monoclinic ZrO2, substitutional osmium on the zirconium site (OsZr), charge +3, spin 1/2, about C1 symmetry by DD-PBE0 on HSE06 geometries → summed spin population Σρ(O) 0.34 electrons, summed spin population Σρ(Os) 0.65 electrons, summed spin population Σρ(Zr) 0.01 electrons
Mg monomer at a close-packed step on Nb(110) by transition-state theory on RPBE with PBEsol's prefactor (remark: the same calculation in r2SCAN+rVV10 missed its lab check on barriers; the slab's magnetism may be an artefact) → on-terrace surface-diffusion hopping rate per path at 25 °C 8e+10 s⁻¹